Calculated properties

crystal  space group  system  method  result
Pd3BH  No. 167  -  r2SCAN  theoretical density 9.68 g/cm3; energy relative to competing phases 25 meV per atom; cohesive energy 4.35 eV per atom; electronic density of states at the Fermi level N(EF) 0.26 per eV per atom
Li2BaSiSe4  No. 121  carriers: holes  a model fitted to full electron-phonon transport (PBEsol, on bands fitted to HSE06's, with spin-orbit coupling)  p-type PF_max (averaged over directions, model fitted to full electron-phonon matrix elements) 3.0 μW/(cm K²)